DFT results

Task: estimate the r2SCAN+U result for monoclinic BaW₂O₆ (C2/m, monoclinic).
Answer: mass-specific isochoric heat capacity at 298 K 0.285 J/g·K

Q: What does r2SCAN+rVV10 give for cubic ordered Mg₀.₇₅Hg₀.₂₅Se (P4̄3m, cubic)?
A: The mass-specific isochoric heat capacity at 298 K is 0.315 J/g·K.

Task: estimate the r2SCAN+U result for triclinic SrVMoO₆ (P1, triclinic).
Answer: mass-specific isochoric heat capacity at 298 K 0.510 J/g·K

Task: estimate the r2SCAN result for chalcopyrite BeSnAs2 (I-42d).
Answer: mass-specific isochoric heat capacity at 298 K 0.314 J/g·K

Q: What does r2SCAN+rVV10 give for monoclinic ordered Hf₀.₅Ti₀.₅S₂ (C2/m, monoclinic)?
A: The mass-specific isochoric heat capacity at 298 K is 0.378 J/g·K.

Q: What does r2SCAN give for rhombohedral calcium hexafluoroplatinate(IV) (R3̄, rhombohedral)?
A: The mass-specific isochoric heat capacity at 298 K is 0.470 J/g·K.

Q: What does r2SCAN give for CaTaF7 (P21/m)?
A: The mass-specific isochoric heat capacity at 298 K is 0.519 J/g·K.

Q: What does r2SCAN give for Sr2Mn2OSe2F2 (I4/mmm)?
A: The mass-specific isochoric heat capacity at 298 K is 0.417 J/g·K.

Q: What does r2SCAN+rVV10 give for monoclinic Ba₂ZnSbAs (P2₁/m, monoclinic)?
A: The mass-specific isochoric heat capacity at 298 K is 0.226 J/g·K.

Q: What does r2SCAN give for monoclinic Ca₃P₃N₇ (P2/c, monoclinic)?
A: The mass-specific isochoric heat capacity at 298 K is 0.672 J/g·K.

Q: What does r2SCAN+rVV10 give for orthorhombic aluminum chloride oxide (Pca2₁, orthorhombic)?
A: The mass-specific isochoric heat capacity at 298 K is 0.699 J/g·K.

Q: What does r2SCAN give for tetragonal Cu₂FeSiSe₄ (I4̄2m, tetragonal)?
A: The mass-specific isochoric heat capacity at 298 K is 0.352 J/g·K.

Q: What does r2SCAN give for ilmenite-type lithium metaarsenate (R3̄, rhombohedral)?
A: The mass-specific isochoric heat capacity at 298 K is 0.657 J/g·K.

Q: What does r2SCAN give for PbBiO(PO4) (P-1)?
A: The mass-specific isochoric heat capacity at 298 K is 0.281 J/g·K.

Q: What does r2SCAN+rVV10 give for tetragonal Ba₄Sb₂O (I4mm, tetragonal)?
A: The mass-specific isochoric heat capacity at 298 K is 0.209 J/g·K.

Q: What does r2SCAN+rVV10 give for Cd3AsI2Br (Pm)?
A: The mass-specific isochoric heat capacity at 298 K is 0.228 J/g·K.

Task: estimate the r2SCAN result for CuAuF6 (R-3).
Answer: mass-specific isochoric heat capacity at 298 K 0.458 J/g·K

Task: estimate the r2SCAN result for tetragonal Ag₃SbS₄ (I4̄2m, tetragonal).
Answer: mass-specific isochoric heat capacity at 298 K 0.325 J/g·K

Q: What does r2SCAN give for triclinic Ho₂Zn(SO₄)₂(TeO₃)₂ (P1̄, triclinic)?
A: The mass-specific isochoric heat capacity at 298 K is 0.395 J/g·K.

Q: What does r2SCAN+rVV10 give for trigonal CoTaTe₂ (P3m1, trigonal)?
A: The mass-specific isochoric heat capacity at 298 K is 0.190 J/g·K.

Q: What does r2SCAN+rVV10 give for tetragonal gallium sesquitelluride (I4₁md, tetragonal)?
A: The mass-specific isochoric heat capacity at 298 K is 0.230 J/g·K.

Task: estimate the r2SCAN+U+rVV10 result for triclinic CrTa₂F₁₂ (P1̄, triclinic).
Answer: mass-specific isochoric heat capacity at 298 K 0.475 J/g·K

Q: What does r2SCAN+rVV10 give for orthorhombic Ag₃NbTe₂Se₂ (Cmm2, orthorhombic)?
A: The mass-specific isochoric heat capacity at 298 K is 0.231 J/g·K.

Q: What does r2SCAN give for AgScV2O7 (C2)?
A: The mass-specific isochoric heat capacity at 298 K is 0.561 J/g·K.